We ran HSE06 on CrGaSe3 (P21/m) and found that its electron effective mass is 1.19 electron masses.
When Fe5Ge3RuTi3 (Imm2) is calculated with r²SCAN (remark: doubtful), the electron effective mass is 2.32 electron masses.
When BaO8Sn3Sr (Cm) is calculated with PBEsol, the electron effective mass is 0.36 electron masses.
When F6TaTl (R-3m) is calculated with PBEsol, the electron effective mass is 1.69 electron masses.
When a 2D sheet of Bi2I2SSe (Pm) (2 layers) is calculated with r2SCAN+D3(BJ), the electron effective mass is 0.26 electron masses.
We ran LDA on IrPTe (Pmn21) (remark: doubtful: the gap is so narrow that the bands may be inverted) and found that its electron effective mass is 0.43 electron masses.
We ran PBEsol on Cu2O2SSeY2 (Imma) and found that its electron effective mass is 0.27 electron masses.
When Ag3AsSe4 (Pmn21) is calculated with r²SCAN, the electron effective mass is 0.12 electron masses.
We ran r2SCAN+D3(BJ) on a 2D sheet of S3TeW2 (C2/m) (4 layers) and found that its electron effective mass is 0.53 electron masses.
When Pb4SnSeTe4 (R-3m) is calculated with PBEsol (remark: doubtful), the electron effective mass is 0.12 electron masses.
We ran MGGAC on InNO2 (P3121) and found that its electron effective mass is 0.66 electron masses.
We ran PBEsol on O8Sr3Ta2 (R-3m) and found that its electron effective mass is 0.42 electron masses.
We ran PBEsol on GaNi2SbZr2 (I-42d) (remark: doubtful) and found that its electron effective mass is 0.58 electron masses.
We ran r²SCAN on Bi4Cd3K4Sr (I-42m) and found that its electron effective mass is 0.06 electron masses.
When Hf2S3Se (Pm) is calculated with HSE06+D3(BJ), the electron effective mass is 0.45 electron masses.
When a 2D sheet of At2Pb (P63mc) (4 layers) is calculated with SCAN, the electron effective mass is 0.18 electron masses.
We ran HISS on CdMg2Se5Zn2 (Imm2) and found that its electron effective mass is 0.17 electron masses.
We ran GLLB-SC on Ba4Se3Te (I4/mmm) (remark: doubtful) and found that its electron effective mass is 0.42 electron masses.
We ran WC on AgCaLaTe3 (P21/m) and found that its electron effective mass is 0.41 electron masses.
When La2O6SrZr (R3) is calculated with TASK (remark: doubtful), the electron effective mass is 3.95 electron masses.
We ran LDA on Ag2MgS4Ti (I-4) and found that its electron effective mass is 1.03 electron masses.
When Ca2HfO6Pb (P21/c) is calculated with HISS, the electron effective mass is 0.57 electron masses.
We ran r²SCAN on Zn3Cd5Hg2Se2Te8 (Pm) and found that its electron effective mass is 0.06 electron masses.
We ran HSE06+D3(BJ) on TaMo3ReS10 (Cm) and found that its electron effective mass is 1.24 electron masses.
When strontium zinc oxide (SrZnO2) (R-3m) is calculated with vdW-DF-cx, the electron effective mass is 0.50 electron masses.
We ran r²SCAN on Ag2Ga2O3S (C2) and found that its electron effective mass is 0.19 electron masses.
When Ir4PSb3ScTa2Y (Pm) is calculated with r²SCAN (remark: doubtful), the electron effective mass is 0.41 electron masses.
We ran PBEsol on La2InGaO6 (C2/m) and found that its electron effective mass is 0.43 electron masses.
We ran optPBE-vdW on BiGa2Mg4N8Sb (Pm) (remark: doubtful: the gap is so narrow that the bands may be inverted) and found that its electron effective mass is 0.09 electron masses.
When chalcopyrite MgSb2Sn is calculated with PBEsol, the electron effective mass is 0.04 electron masses.
When BiLiSrTe3 (P21/m) is calculated with PBEsol, the electron effective mass is 0.19 electron masses.
When Al2GeSe (I-42d) is calculated with r2SCAN+rVV10, the electron effective mass is 0.33 electron masses.